First-principles data

When Pb2TeS (R-3m) (-1% uniaxial strain along [11-20]) is calculated with PBEsol, the E_strain is 0.539 meV atom⁻¹ and the uniaxial tensile stress (negative in compression) is -0.551 GPa.
When CuAu-ordered InGaP₂ (on the lattice of InAlP2) is calculated with revTPSS, the directionally averaged hole effective mass (harmonic mean) is 0.170 mₑ.
We ran SevenNet-0 (machine-learned potential) on Cd1 Pb3 Sn2 Te6 (Cmmm, no. 65) and found that its V/N is 33.6 A^3/atom.
When WMoO6 (P4mm) (+0.75% biaxial strain in the (001) plane) is calculated with PBE (remark: doubtful), the smallest first-neighbour distance of oxygen is 1.717 Å.
When Co3 Ga1 Mn3 Pb1 (P4mm, no. 99) (on the lattice of Mn3Co3GaGe) is calculated with optB86b-vdW, the net spin moment is 1.14 Bohr magnetons per atom.
When Ba2 Ge1 Hg1 O5 (Pmm2, no. 25) is calculated with PBE, the V/N is 17.7 A^3/atom.
When Cs3 F5 Ni1 (P4/mbm, no. 127) is calculated with r²SCAN, the highest spin moment of any atom is 1.720 μB.
We ran PBEsol on Pb2Sn4S3Se3 (P2/m) (+1.6% biaxial strain in the (001) plane) and found that its E_strain is 3.148 meV atom⁻¹ and its average in-plane stress (tensile positive) is 1.240 GPa.
We ran PBE on Li1 Na1 Nb1 O6 Ta1 (R3, no. 146) and found that its V/N is 11.7 A^3/atom.
We ran PBE on Hf2 O6 Ti1 (P-3m1, no. 164) and found that its directionally averaged hole effective mass (harmonic mean) is 0.711 mₑ.
When O13 Pb4 Sb2 Zr2 (Imm2, no. 44) (-1.2% uniaxial strain along [100]) is calculated with PBEsol, the E_strain is 1.375 meV atom⁻¹ and the uniaxial tensile stress (negative in compression) is -2.331 GPa.
When thulium mononitride (Fm-3m, no. 225) is calculated with SevenNet-l3i5 (machine-learned potential), the compression modulus is 172 GPa.